first intermediate in the aqueous cleavage of the Si-Sb bond of SiH2(OH)-SbH2 (a cluster model of antimony-doped silicon) by HF2⁻ with NH4⁺, 3 further explicit waters, etchant at 1 mol/L, its parts already together, associative path; at this point: adduct | B3LYP-D4/C-PCM | Si(central)–Sb(leaving) bond length 2.621 Å | d(Si–F) of the new bond 1.825 Å | new bond–leaving group bond angle 88 °